Calculated properties

K3LiIrO4 (space group C2/c) by DFT (r2SCAN) => TDDFT absorption depth at 30.4 nm 21.6 nm, TDDFT absorption depth at 58.4 nm 9.5 nm, TDDFT reflectance at 30.4 nm 1.14 %, TDDFT reflectance at 58.4 nm 5.4 %
Y2FeC2 (space group C2/m, monoclinic) by DFT (r2SCAN) => TDDFT absorption depth at 30.4 nm 17.3 nm, TDDFT absorption depth at 58.4 nm 20.3 nm, TDDFT reflectance at 30.4 nm 2.47 %, TDDFT reflectance at 58.4 nm 1.8 %
double perovskite Sr2GdRuO6 by DFT (r2SCAN) => TDDFT absorption depth at 30.4 nm 15.5 nm, TDDFT absorption depth at 58.4 nm 11.0 nm, TDDFT reflectance at 30.4 nm 2.13 %, TDDFT reflectance at 58.4 nm 4.15 %
Fe4Al (space group I4/m, tetragonal) by DFT (r2SCAN) => TDDFT absorption depth at 30.4 nm 25.0 nm, TDDFT absorption depth at 58.4 nm 11.0 nm, TDDFT reflectance at 30.4 nm 0.47 %, TDDFT reflectance at 58.4 nm 9.4 %
CaMn2Ge2 (space group I4/mmm, tetragonal) by DFT (r2SCAN) => TDDFT absorption depth at 30.4 nm 28.6 nm, TDDFT absorption depth at 58.4 nm 36.0 nm, TDDFT reflectance at 30.4 nm 0.51 %, TDDFT reflectance at 58.4 nm 2 %
tetragonal ruthenium sesquisilicide by DFT (r2SCAN) => TDDFT absorption depth at 30.4 nm 27.2 nm, TDDFT absorption depth at 58.4 nm 10.8 nm, TDDFT reflectance at 30.4 nm 0.70 %, TDDFT reflectance at 58.4 nm 27.3 %
Ru2O5 (space group C2/c) by DFT (r2SCAN) => TDDFT absorption depth at 30.4 nm 13.3 nm, TDDFT absorption depth at 58.4 nm 5.9 nm, TDDFT reflectance at 30.4 nm 1.48 %, TDDFT reflectance at 58.4 nm 12.5 %
ordered Ga0.5Al0.5P (space group P-4m2, tetragonal) by DFT (r2SCAN) => TDDFT absorption depth at 30.4 nm 127.2 nm, TDDFT absorption depth at 58.4 nm 44.1 nm, TDDFT reflectance at 30.4 nm 0.14 %, TDDFT reflectance at 58.4 nm 5.5 %
VRh4Pt4 (space group I4/mmm) by DFT (r2SCAN) => TDDFT absorption depth at 30.4 nm 10.8 nm, TDDFT absorption depth at 58.4 nm 4.1 nm, TDDFT reflectance at 30.4 nm 2.21 %, TDDFT reflectance at 58.4 nm 23.5 %
Ca2PbGe2 (space group P4/mbm, tetragonal) by DFT (r2SCAN) => TDDFT absorption depth at 30.4 nm 20.2 nm, TDDFT absorption depth at 58.4 nm 74.4 nm, TDDFT reflectance at 30.4 nm 0.68 %, TDDFT reflectance at 58.4 nm 0.30 %
EuIrZn2 (space group Cmcm, orthorhombic) by DFT (r2SCAN) => TDDFT absorption depth at 30.4 nm 16.4 nm, TDDFT absorption depth at 58.4 nm 13.8 nm, TDDFT reflectance at 30.4 nm 1.1 %, TDDFT reflectance at 58.4 nm 2.84 %
Zn2Al2S5 (space group P21, monoclinic) by DFT (r2SCAN) => TDDFT absorption depth at 30.4 nm 99.3 nm, TDDFT absorption depth at 58.4 nm 21.4 nm, TDDFT reflectance at 30.4 nm 0.19 %, TDDFT reflectance at 58.4 nm 7.3 %
Mn3FeCo4 (space group P4/mmm, tetragonal) by DFT (r2SCAN) => TDDFT absorption depth at 30.4 nm 16.2 nm, TDDFT absorption depth at 58.4 nm 6.6 nm, TDDFT reflectance at 30.4 nm 0.91 %, TDDFT reflectance at 58.4 nm 13.5 %
Li3Cu2Al3 (space group R3m, rhombohedral) by DFT (r2SCAN) => TDDFT absorption depth at 30.4 nm 60.2 nm, TDDFT absorption depth at 58.4 nm 43.1 nm, TDDFT reflectance at 30.4 nm 0.11 %, TDDFT reflectance at 58.4 nm 2.65 %
Eu2Ni2SiC (space group Immm, orthorhombic) by DFT (r2SCAN) => TDDFT absorption depth at 30.4 nm 21.3 nm, TDDFT absorption depth at 58.4 nm 14.1 nm, TDDFT reflectance at 30.4 nm 0.97 %, TDDFT reflectance at 58.4 nm 2.73 %
CuAlOTe (space group P4/nmm, tetragonal) by DFT (r2SCAN) => TDDFT absorption depth at 30.4 nm 31.6 nm, TDDFT absorption depth at 58.4 nm 14.8 nm, TDDFT reflectance at 30.4 nm 0.28 %, TDDFT reflectance at 58.4 nm 7.2 %